First-principles data

Task: estimate the r2SCAN meta-GGA result for CaIrSn2 in Cmcm.
Answer: average QTAIM charge of Ca 1.39 e, average QTAIM charge of Ir -1.58 e and average QTAIM charge of Sn 0.10 e

Q: What does r2SCAN+SOC give for RbMnInCl4 in P21/m?
A: The anisotropy constant K is 0.0060 MJ/m³ and the anisotropy energy E_ani is 0.0078 meV per magnetic atom.

Q: What does r2SCAN+U shifted to the HSE06 gap give for Ni3Ti2Te3O16 in Cm?
A: The refractive index in the long-wavelength limit is 2.02, the ε_∞ is 4.09, the optical constant n at 589 nm is 2.08, the Δn(λ → ∞) is 0.112, the birefringence at 589 nm is 0.116 and the photon energy at which the direct absorption coefficient reaches 1 μm⁻¹ is 3.19 eV.

Task: estimate the HSE06 hybrid DFT result for YInMo2O8 in P-3m1.
Answer: calculated minimum direct band gap 4.01 eV and calculated band gap in the presence of spin-orbit coupling 4.00 eV

Q: What does r2SCAN meta-GGA give for aluminium selenate in R-3?
A: The m_e* in the ab plane is 0.62 m_0 and the electron m* (∥ c) is 0.66 m_0.

Q: What does r2SCAN+rVV10 give for Zn2PAt in I-42d?
A: The electron effective mass m_n* (density of states) is 0.12 m_0, the 300 K effective density of conduction-band states N_C is 1.1e+18 cm^-3, the energy distance from the lowest conduction band to the next is 0.36 eV, the hole effective mass is 0.56 m_0, the density-of-states mass m_d* for holes is 1.2 m_0 and the effective density of states for holes at room temperature is 3.2e+19 cm^-3.

Task: estimate the r2SCAN+rVV10 shifted to the HSE06 gap result for CsLiZrBr6 in P-31c.
Answer: real part of the refractive index at 589 nm with the electric field perpendicular to c 1.87 and refractive index along the c axis at 589 nm 1.86

Q: What does r2SCAN meta-GGA give for TaW4 in I4/m?
A: The number of 5d electrons per tantalum atom in filled states is 4.0, the DOS-weighted average of E − E_F over occupied Ta 5d states is -2.60 eV, the number of 5d electrons per tungsten atom in filled states is 4.9 and the DOS-weighted average of E − E_F over occupied W 5d states is -2.80 eV.

Task: estimate the r2SCAN+U shifted to the HSE06 gap result for Fe10O11F9 in Pm.
Answer: calculated absorption edge offset above E_g 0.13 eV, photon energy at which the direct absorption coefficient reaches 10 μm⁻¹ 2.05 eV, α_dir(589 nm) 25 per μm and maximum theoretical PV efficiency for a 0.5-micrometer-thick absorber (direct absorption only) 20.5 %

Q: What does r2SCAN meta-GGA give for CaLa2C in P-3m1?
A: The V/N is 32 Å3/atom.

Task: estimate the GW (G0W0 from r2SCAN) result for RbCr3O8 in C2/m.
Answer: calculated electronic band gap 2.8 eV

Task: estimate the r2SCAN meta-GGA result for EuMgRh in P-62m.
Answer: number of 5d electrons per europium atom in filled states 1.9, DOS-weighted average of E − E_F over occupied Eu 5d states -2.04 eV, number of 4f electrons per europium atom in filled states 6.8, DOS-weighted average of E − E_F over occupied Eu 4f states -0.32 eV, number of 4d electrons per rhodium atom in filled states 8.7 and DOS-weighted average of E − E_F over occupied Rh 4d states -1.88 eV